Calculated properties

When a (201) slab of VNi$_{5}$ [P2/m, #10] is calculated with r²SCAN, the work function is 4.9 eV.
When a (100) slab of YB$_{6}$ [Pm$\bar{3}$m, #221] is calculated with r²SCAN, the work function is 4.5 eV. When YB6 (Pm-3m) is measured, the work function is 2.22 eV (thermionic emission).
When the (211) surface of ScRu2Ga [P4/mmm] is calculated with r²SCAN, the work function is 4.0 eV.
When the (211) surface of NaThPd6 [P4/mmm] is calculated with r²SCAN, the work function is 3.6 eV.
We ran r²SCAN on a (110) slab of HfAl$_{2}$Ge [I4/mmm, #139] and found that its work function is 4.1 eV.
When a (001) slab of Sr$_{2}$Fe$_{3}$CuAs$_{4}$ [P4$_{2}$/mcm, #132] is calculated with r²SCAN, the work function is 1.3 eV.
When a (10$\bar{1}$2) slab of Mn$_{2}$Ni$_{3}$Ga [P6$_{3}$/mmc, #194] is calculated with r²SCAN, the work function is 4.2 eV.
When a (100) slab of HfZr$_{2}$ [Cmcm, #63] is calculated with r²SCAN, the work function is 3.0 eV.
When a (01$\bar{1}$5) slab of Mg$_{3}$Ge$_{2}$Se$_{2}$ [R$\bar{3}$m, #166] is calculated with r2SCAN+rVV10, the work function is 3.2 eV.
We ran r2SCAN+rVV10 on a (01$\bar{1}$2) slab of FeZr$_{6}$Br$_{12}$ [R$\bar{3}$, #148] and found that its work function is 3.6 eV.
We ran r2SCAN+rVV10 on a (111) slab of LaAgSb$_{2}$ [P4/nmm, #129] and found that its work function is 4.0 eV.
We ran r²SCAN on a (100) slab of TaNiPd$_{4}$Au$_{4}$ [C2/m, #12] (NM calculation) and found that its work function is 4.8 eV.
We ran r²SCAN on a (110) slab of Mg$_{2}$Ta$_{2}$Mo$_{3}$N$_{8}$ [Cmcm, #63] and found that its work function is 4.2 eV.
We ran r²SCAN on a (101) slab of NiGe$_{2}$ [P4/mbm, #127] (NM calculation) and found that its work function is 4.7 eV.
When a (20$\bar{1}$) slab of Bi$_{3}$Sb$_{2}$Te$_{2}$ [C2/m, #12] is calculated with r2SCAN+rVV10, the work function is 3.8 eV.
When a (102) slab of CoTe$_{3}$ [Pnnm, #58] (NM calculation) is calculated with r2SCAN+rVV10, the work function is 4.9 eV.